- trigonal TiNbGaC (space group P-3m1), neutral C vacancy (V<sub>C</sub>) (next to 6 Nb), 32-atom host supercell: GGA-PBEsol density of electronic states g(E) within roughly 0.4 eV on either side of the Fermi level 0.515 states/eV per atom
- Pb7Sn2 (space group P-31m): vdW-DF-cx density of electronic states g(E) within roughly 0.4 eV on either side of the Fermi level 0.470 states/eV per atom
- rhombohedral LaIr<sub>2</sub>CoAl<sub>4</sub> (space group R-3m), neutral Al vacancy (V<sub>Al</sub>) (4-fold site), 32-atom host supercell: GGA-PBEsol density of electronic states g(E) within roughly 0.4 eV on either side of the Fermi level 0.526 states/eV per atom
- tetragonal MgTi<sub>2</sub>Pt<sub>2</sub>CuZn<sub>2</sub> (space group P-4m2), neutral Pt vacancy (V<sub>Pt</sub>) (8-fold site), 32-atom host supercell: HSE density of electronic states g(E) within roughly 0.4 eV on either side of the Fermi level 0.432 states/eV per atom
- orthorhombic Sr<sub>5</sub>Ag<sub>2</sub>In (space group Fmmm): vdW-DF3-opt2 density of electronic states g(E) within roughly 0.4 eV on either side of the Fermi level 0.818 states/eV per atom
- YPdGa2Al4 (space group P4/mmm): GGA-PBEsol density of electronic states g(E) within roughly 0.4 eV on either side of the Fermi level 0.219 states/eV per atom
- orthorhombic La<sub>2</sub>RhGe (space group Amm2), neutral B interstitial (B<sub>i</sub>), 24-atom host supercell: vdW-DF3-opt2 density of electronic states g(E) within roughly 0.4 eV on either side of the Fermi level 0.765 states/eV per atom
- ZrTiSe4 (space group P2/m): vdW-DF-cx density of electronic states g(E) within roughly 0.4 eV on either side of the Fermi level 0.289 states/eV per atom
- Sc6In2N (space group Fm-3m), neutral N vacancy, 36-atom cell: optPBE-vdW density of electronic states g(E) within roughly 0.4 eV on either side of the Fermi level 0.999 states/eV per atom
- monoclinic PtSnNb<sub>2</sub>S<sub>8</sub> (space group Pm): DFT-LDA density of electronic states g(E) within roughly 0.4 eV on either side of the Fermi level 0.351 states/eV per atom
- tetragonal MnFeSi<sub>2</sub> (space group P4/mmm): BEEF-vdW density of electronic states g(E) within roughly 0.4 eV on either side of the Fermi level 0.732 states/eV per atom
- PtIn2 (space group Fm-3m), W substituting for Pt, 1 in 8: HSE density of electronic states g(E) within roughly 0.4 eV on either side of the Fermi level 0.376 states/eV per atom
- monoclinic Zr<sub>5</sub>NbC<sub>6</sub> (space group C2/m), N incorporated on the C sublattice (N<sub>C</sub>) (site 2 of 2), substitution level 1/18: r²SCAN density of electronic states g(E) within roughly 0.4 eV on either side of the Fermi level 0.215 states/eV per atom
- L12 TiPt<sub>3</sub> (space group Pm-3m), Be incorporated on the Pt sublattice (Be<sub>Pt</sub>), substitution level 1/24: DFT-LDA density of electronic states g(E) within roughly 0.4 eV on either side of the Fermi level 0.940 states/eV per atom
- trigonal Zr<sub>6</sub>CuBi<sub>2</sub> (space group P31m): HSE12 density of electronic states g(E) within roughly 0.4 eV on either side of the Fermi level 0.524 states/eV per atom
- triclinic In<sub>5</sub>Ga<sub>2</sub>Te<sub>5</sub>Se<sub>2</sub> (space group P1): DFT-LDA density of electronic states g(E) within roughly 0.4 eV on either side of the Fermi level 0.413 states/eV per atom